DFT results

Boltzmann equation in r2SCAN+U run on Ba2Ca3Cu4HgO10 (P4/mmm) finished: off-diagonal share of the phonon thermal conductivity at 300 K in an r2SCAN+U BTE calculation = 13.00 %, mean relative phonon linewidth at 300 K (r2SCAN+U) = 3.3 %
r2SCAN, from the Fermi surface run on V2TcFe (Fm-3m) finished: average unscreened plasma frequency = 5.19 eV
HSE06 hybrid DFT run on carborundum (SiC) (P63) finished: E_form = -0.24 eV/atom [observed: SiC (cubic, beta, F-43m): formation enthalpy = -65.3 kJ/mol (298.15 K)]
r2SCAN+rVV10 run on ordered Cd0.5Zn0.5S (P-4m2) finished: E_form = -0.86 eV/atom